{"formula": "CaScBi", "sg": "P4/nmm", "xc": "r²SCAN+rVV10", "remark": "metallic, and in good metals electrons carry most of the heat", "Pugh's ratio B/G": 1.52, "longitudinal wave velocity [km/s]": 3.93, "shear sound velocity [km/s]": 2.33, "average elastic wave velocity v_m [km/s]": 2.58, "Debye temp. [K]": 251, "minimum lattice contribution to the thermal conductivity [W/m-K]": 0.51}
{"formula": "Ba2HoInSe5", "sg": "Cmc2_1", "xc": "r²SCAN+rVV10", "electron effective mass along the a axis [m0]": 0.18, "m_e*[001] [m0]": 0.28, "electron mass parallel to the b-axis [m0]": 0.51}
{"formula": "BaSrBiNbO6", "sg": "P222", "xc": "r²SCAN", "m_e* [m0]": 1.10}
{"formula": "SrCa4(PO4)3F", "sg": "P63", "xc": "r²SCAN", "hydrostatic pressure coefficient of the energy gap [meV/GPa]": 65.8, "computed volumetric deformation potential of the energy gap [eV]": -6.11, "computed dE_g^dir/d ln V [eV]": -6.13, "bulk modulus [GPa]": 92.9}
{"formula": "Sr2TiF7", "sg": "P2_1/c", "xc": "HSE06", "computed energy band gap [eV]": 3.27}
{"formula": "BaEu2NiO5", "sg": "Immm", "xc": "r²SCAN+U", "magnetization M [Bohr magnetons per atom]": 0.00}
{"formula": "SrEuTiO4", "sg": "I4mm", "xc": "r²SCAN", "average Sr Bader charge [e]": 1.58, "average Eu Bader charge [e]": 1.67, "average Ti Bader charge [e]": 2.26, "average O Bader charge [e]": -1.38}
{"formula": "Pd3Ag2Au4", "sg": "C2/m", "xc": "r²SCAN", "computed energy band gap [eV]": 0.00}
{"formula": "MgTiIn2", "sg": "P4/mmm", "xc": "r²SCAN", "remark": "metallic, and in good metals electrons carry most of the heat", "Pugh's ratio B/G": 1.41, "longitudinal wave velocity [km/s]": 4.76, "shear sound velocity [km/s]": 2.88, "average elastic wave velocity v_m [km/s]": 3.18, "Debye temp. [K]": 347, "minimum lattice contribution to the thermal conductivity [W/m-K]": 0.79}
{"formula": "NbMo", "sg": "P4/nmm", "xc": "r²SCAN", "d_NN(Nb–Mo) [angstrom]": 2.76, "Mo–Mo nearest-neighbor distance [angstrom]": 2.77}
{"formula": "Dy2Tl", "sg": "Pmmn", "xc": "r²SCAN", "single-crystal elastic constant C44 [GPa]": 32.4, "single-crystal elastic constant C55 [GPa]": 16.7, "single-crystal elastic constant C66 [GPa]": 37.7}
{"formula": "Y4Ga12Sn", "sg": "Im-3m", "xc": "r²SCAN", "orbital-resolved DOS at E_F for Y 4d (eV⁻¹ per Y atom)": 0.69, "orbital-resolved DOS at E_F for Ga 4s (eV⁻¹ per Ga atom)": 0.075, "orbital-resolved DOS at E_F for Ga 4p (eV⁻¹ per Ga atom)": 0.28, "orbital-resolved DOS at E_F for Sn 5s (eV⁻¹ per Sn atom)": 0.17, "orbital-resolved DOS at E_F for Sn 5p (eV⁻¹ per Sn atom)": 0.090}